{"formula": "Sc2Co2Si", "sg": "C2/c", "xc": "MACE-MPA-0 (machine-learned potential)", "frequency of the lowest Γ-point optical mode (negative values denote imaginary frequencies) [cm-1]": 116.2}
{"formula": "ZnSbI", "sg": "Cmcm", "xc": "PET-OMAD-S+D3(BJ) (machine-learned potential)", "frequency of the lowest Γ-point optical mode (negative values denote imaginary frequencies) [cm-1]": 29.41}
{"formula": "La2Fe2Al2C", "sg": "C2/m", "xc": "PBEsol", "frequency of the lowest Γ-point optical mode (negative values denote imaginary frequencies) [cm-1]": 102.4}
{"formula": "BaYCuSe3", "sg": "P2_1/m", "xc": "PBEsol", "frequency of the lowest Γ-point optical mode (negative values denote imaginary frequencies) [cm-1]": 45.84}
{"formula": "Ti4CP2N", "sg": "P-3m1", "xc": "PBEsol", "frequency of the lowest Γ-point optical mode (negative values denote imaginary frequencies) [cm-1]": 163.2}
{"formula": "Au6Zn8Ga", "sg": "R-3", "xc": "PET-OMAD-S (machine-learned potential)", "frequency of the lowest Γ-point optical mode (negative values denote imaginary frequencies) [cm-1]": 31.08}
{"formula": "Pd2Ag2Al", "sg": "I4/mmm", "xc": "PBEsol", "frequency of the lowest Γ-point optical mode (negative values denote imaginary frequencies) [cm-1]": 86.01}
{"formula": "RhBi4", "sg": "P4/nbm", "xc": "MACE-MPA-0 (machine-learned potential)", "frequency of the lowest Γ-point optical mode (negative values denote imaginary frequencies) [cm-1]": 29.18}
{"formula": "Zr3Fe2Ir", "sg": "P4/mmm", "xc": "PBEsol", "frequency of the lowest Γ-point optical mode (negative values denote imaginary frequencies) [cm-1]": 67.92}
{"formula": "Mg3Au2Zn2", "sg": "Cmmm", "xc": "PBEsol", "frequency of the lowest Γ-point optical mode (negative values denote imaginary frequencies) [cm-1]": 47.25}
{"formula": "Mg5Rh4In", "sg": "P4/mmm", "xc": "PBEsol", "frequency of the lowest Γ-point optical mode (negative values denote imaginary frequencies) [cm-1]": 59.28}
{"formula": "Zr6AlN", "sg": "R-3", "xc": "PBEsol", "frequency of the lowest Γ-point optical mode (negative values denote imaginary frequencies) [cm-1]": 80.99}